DFT results

Crystal, Space group, Case, Functional, Result
Ba2Y2LiAg3, I4mm, "-1.5% uniaxial strain along [001], other dimensions held", HISS, density of electronic states g(E) within roughly 0.2 eV on either side of the Fermi level 0.741 states/eV per atom; strain energy Es 1.171 meV atom⁻¹; applied uniaxial stress (σ > 0 for tension) -0.935 GPa
ordered Hf0.5Zr0.5Li, P4mm, -, r2SCAN+SOC, E_f 0.10 eV per atom